Computed values

amorphous InGaZnO_x (In/Ga/Zn molar ratio 4/1/1), O atom (bonded to 2 In and 1 Zn; 2.96 Å from the defect) at an O vacancy (charge 0; the missing O was bonded to 3 In and 1 Zn; nearest metals In at 1.7 Å, In at 2.1 Å, Zn at 2.3 Å, In at 2.4 Å and Zn at 3.3 Å); LAK on r2SCAN geometries (remark: such values missed their lab check; a learned potential made the glass; it may ionize in a larger cell); ¹⁷O quadrupole coupling C_Q (eQV_zz/h) 3.94 MHz
amorphous In-Ga-Zn oxide (In:Ga:Zn = 1:1:2), O atom (bonded to 2 In and 1 Ga at 1.84 to 2.09 Å), defect-free, quenched sample 1; LAK on r2SCAN geometries (remark: such values missed their lab check; a learned potential made the glass); ¹⁷O quadrupole coupling C_Q (eQV_zz/h) 4.51 MHz
one fluorine atom per cell adsorbed on Si-terminated fluorite NiSi2(111), as-cut spacing of 0.78 Å from the top layer to the (Ni) layer below, A = 151 Å² per surface cell; LAK + Boltzmann transport (remark: the same calculation in r2SCAN missed its lab check on pure metals); diffuse scattering fraction 1 - p (0 for specular scattering) 0.544; thickness-normalised excess resistivity Δρ·d for one surface of a thick film 17.04 μΩ cm nm; diffuse scattering cross section per defect 5.1 Å²; added resistivity × thickness versus the clean surface, scaled to one defect per nm² 1.59 μΩ cm nm
an adlayer of CN on Ni/Si-terminated NiSi(010) (axes b < a < c), 1.16 nm² cell; rev-vdW-DF2; work function at a coverage of 7.8 per nm² 6.62 eV; average Bader charge per adsorbate at a coverage of 7.8 nm⁻² -0.81 e
SiOCH model surface of methylated a-SiO2 (2.8 Si-CH3/nm², 1.4 OH/nm²), reaction Hacac → acac* + H* (by O-H scission, opening one of the surface's Si-O bonds; Hacac = acetylacetone (enol)), 1.45 nm² surface unit cell; r2SCAN+rVV10 (remark: one patch of a glass that a learned potential made; the slab may have a lower form); dTS(H–O) of the bond formed in the reaction 1.04 Å; dTS(O–Si) of the bond formed in the reaction 1.71 Å; dTS(O–H) of the bond cleaved in the reaction 1.43 Å; dTS(O–Si) of the bond cleaved in the reaction 2.03 Å; lower limit of the transition-state imaginary frequency 60 cm⁻¹
theta-TaN (P-6m2), Si migration by the vacancy mechanism, path: the lowest for long-range travel within one plane, on Ta's site, paired with a vacancy of Ta; RPBE (remark: not checked against measurements); ΔP_min, lowest principal value of the transition-state elastic dipole tensor less the orientational average of the ground-state one (P > 0 for expansion) 5.3 eV; middle principal value of the elastic dipole difference between the transition state and the orientational average of the ground state, positive for expansion 6.3 eV; max. principal value of the migration dipole tensor, transition state minus orientational average of the ground state (> 0 for expansion) 15.0 eV
In2O3 in the amorphous phase, O atom (bonded to 3 In; 3.42 Å from the defect) at interstitial H (charge +1; as a hydroxyl; nearest metals In at 2.7 Å, In at 2.8 Å, In at 3.1 Å, In at 3.2 Å and In at 3.2 Å); LAK on r2SCAN geometries (remark: such values missed their lab check; a learned potential made the glass; includes a lasting rearrangement of the glass); ¹⁷O quadrupole coupling C_Q (eQV_zz/h) 5.67 MHz
c-C(CHCH)CH(O)CHCHCHCH/Ru(10-15); optB88-vdW//rev-vdW-DF2 (remark: the same calculation in rev-vdW-DF2 missed its lab check); energy of formation from CH4(g), H2O(g) and H2(g) 6.58 eV